First-principles data

Ag₂CdSiSe₂Te₂ in No. 5 was studied in LDA (remark: doubtful: it includes the strain energy of another functional's geometry), where its formation energy from the elements equals -0.07 eV per atom.
Ni5Ga2Si in I4/mmm was studied in r2SCAN+rVV10 (remark: doubtful: it includes the strain energy of another functional's geometry), where its formation energy from the elements equals -0.36 eV per atom.
Within r2SCAN, ThIrBi in No. 216 is found to have a formation energy from the elements of -0.86 eV per atom.
TaMo₂B₂ in No. 127 was studied in rSCAN (remark: doubtful: it includes the strain energy of another functional's geometry), where its formation energy from the elements equals -0.49 eV per atom.
Mg4CoIr3Sn4 in I-42m was studied in LDA (remark: doubtful: it includes the strain energy of another functional's geometry), where its formation energy from the elements equals -0.33 eV per atom.
Within r2SCAN, Ru₃Rh₂Co₅ in No. 156 is found to have a formation energy from the elements of 0.14 eV per atom.
Within HSE06, La₃As₂S in No. 71 (remark: doubtful: it includes the strain energy of another functional's geometry) is found to have a formation energy from the elements of -2.04 eV per atom.
CdGeO3 ilmenite in R-3 was studied in PBEsol, where its formation energy from the elements equals -1.53 eV per atom.
Within r2SCAN, TaMn₂Ge in No. 123 is found to have a formation energy from the elements of -0.04 eV per atom.
HgSe in Pmn21 was studied in HSE06, where its formation energy from the elements equals -0.21 eV per atom. When HgSe (F-43m) is measured, the formation enthalpy is -10.4 kcal/mol (298 K).
In₂Ga₄Te₃Se₃ in No. 8 was studied in MACE-MPA-0+D3(BJ) (machine-learned potential), where its formation energy from the elements equals -0.40 eV per atom.
RbKOsO₂F₄ in No. 8 was studied in HSE06, where its formation energy from the elements equals -2.03 eV per atom.
LuNiAl₂ in No. 63 was studied in PBEsol, where its formation energy from the elements equals -0.66 eV per atom.
Within r2SCAN+D3(BJ), PdCu₄Zn₅ in No. 123 (remark: doubtful: it includes the strain energy of another functional's geometry) is found to have a formation energy from the elements of -0.20 eV per atom.
Within SevenNet-0 (machine-learned potential), Hf₄CN₃ in No. 123 is found to have a formation energy from the elements of -1.62 eV per atom.
Ba3ZnInGe2 in C2/c was studied in PET-MAD-S 1.6 (machine-learned potential), where its formation energy from the elements equals -0.63 eV per atom.
Ba₂Pd₆CuP in No. 166 was studied in LDA (remark: doubtful: it includes the strain energy of another functional's geometry), where its formation energy from the elements equals -0.48 eV per atom.
Y₃ScAl₄O₁₂ in No. 6 was studied in r2SCAN, where its formation energy from the elements equals -3.62 eV per atom.
Within OFR2, SnC₅Si₂ in No. 82 is found to have a formation energy from the elements of 0.45 eV per atom.
Within PBEsol, GaAl₂B₂As₅ in No. 160 is found to have a formation energy from the elements of -0.05 eV per atom.
Within SG4, Cs₂InBr₅ in No. 107 is found to have a formation energy from the elements of -1.41 eV per atom.
Within r2SCAN, CaRu₂Ga₃ in No. 63 is found to have a formation energy from the elements of -0.43 eV per atom.
Within PET-OMAD-S (machine-learned potential), SrZn2 in P6/mmm is found to have a formation energy from the elements of -0.21 eV per atom.
CrRh5 in Cm was studied in PET-OMat-S (machine-learned potential), where its formation energy from the elements equals -0.07 eV per atom.